DFT results

formula	space group	functional	result
rock-salt scandium monoselenide	Fm-3m, no. 225	r2SCAN	phonon-limited resistivity at 300 K along the best direction in r2SCAN 55.80 μΩ cm; ratio of the highest to the lowest resistivity by direction in r2SCAN 1.00; phonon-limited resistivity at 77 K by Ziman's formula in r2SCAN 11.58 μΩ cm; rise of the phonon-limited resistivity with temperature at 300 K in r2SCAN 0.345 % per K; Drude lifetime of the electrons at 300 K in r2SCAN 2.4 fs; plasma energy in r2SCAN 6.01 eV
Hf4CN3	R-3m, no. 166	r2SCAN	phonon-limited resistivity at 300 K along the best direction in r2SCAN 14.82 μΩ cm
LaPd2In2	P2_1/m, no. 11	r2SCAN	phonon-limited resistivity at 300 K along the best direction in r2SCAN 36.31 μΩ cm
MgHf4N5	I4/m, no. 87	r2SCAN	phonon-limited resistivity at 300 K along the best direction in r2SCAN 11.45 μΩ cm